Simulation summary

At the DFT (r2SCAN) level, Pd11In5 [P2/m] shows a nearest neighbours (Pd–In) of 2.69 Å and a nearest neighbours (Pd–Pd) of 2.79 Å. According to DFT (r2SCAN), Ag2LaZn3 [Cmcm] has an absorption of a small sphere in water (400 to 700 nm) of 22 μm²/μm³ and an absorption of a small sphere in water (700 to 1350 nm) of 4.9 μm²/μm³. At the r²SCAN shifted to the HSE06 gap level, Na3O9P2Sb [P212121] shows a refractive index at long wavelengths of 1.58, an electronic permittivity of 2.51, a refractive index at 589 nm of 1.60, a birefringence at long wavelengths of 0.021, a birefringence at 589 nm of 0.022 and a Abbe number of 54. At the DFT (r2SCAN) level, CaZr2Zn3 [P4/mmm] shows an electrons per atom (filled shells, Zr 4d) of 3.6, a band centre from the Fermi level (filled shells, Zr 4d) of -1.69 eV, an electrons per atom (filled shells, Zn 3d) of 9.9 and a band centre from the Fermi level (filled shells, Zn 3d) of -7.30 eV. According to DFT (r2SCAN), Ti3Pd5 [P4/mmm] has an elastic constant (C11) of 210 GPa, an elastic constant (C12) of 184 GPa, an elastic constant (C13) of 133 GPa, an elastic constant (C33) of 274 GPa, an elastic constant (C44) of 59.9 GPa and an elastic constant (C66) of 97.7 GPa. At the hybrid DFT (HSE06) level, AsCl13PTa [Cmc21] shows a calculated least direct gap of 3.95 eV, a calculated band gap with spin-orbit coupling of 3.87 eV and a calculated least direct gap with spin-orbit coupling of 3.87 eV. According to DFT (r2SCAN), Sc2Rh3O8 [C2/m] has a states at the Fermi level of 0.31 per eV per atom. At the DFT (r2SCAN) level, α-O6SrTa2 shows an elastic constant (C11) of 235 GPa, an elastic constant (C12) of 50.4 GPa, an elastic constant (C13) of 110 GPa, an elastic constant (C22) of 346 GPa, an elastic constant (C23) of 63.7 GPa and an elastic constant (C33) of 215 GPa. According to r²SCAN+rVV10, C10H24Mn2O14 [P-1] has a distance to the next valence band of its spin of 0.31 eV. According to DFT (r2SCAN), La2(HPO3)3·2H2O [P-1] has a nearest neighbours (H–O) of 0.96 Å, a nearest neighbours (H–P) of 1.40 Å, a nearest neighbours (P–O) of 1.51 Å and a nearest neighbours (La–O) of 2.40 Å. At the DFT (r2SCAN) level, F6HgMgPb [P-31c] shows a calculated least direct gap of 3.66 eV and a calculated band gap with spin-orbit coupling of 3.23 eV. According to r²SCAN+rVV10, Y4AlTeSe2 [P2/m] has a colour CIELAB (L*) of 67, a colour CIELAB (a*) of 2, a colour CIELAB (b*) of 7 and a colour CIELAB (C*) of 7.